Simulation summary

crystal & system & method & mean net Bader charge of N [e] \\
\hline
wurtzite-type AlN with zinc substituted on 16.7% and hafnium on 16.7% of the cation sites & (0001) epitaxial film, +2% biaxial strain, alloy modeled by one Al$_{32}$Zn$_{8}$Hf$_{8}$N$_{48}$ SQS & r2SCAN+rVV10 & -2.23 \\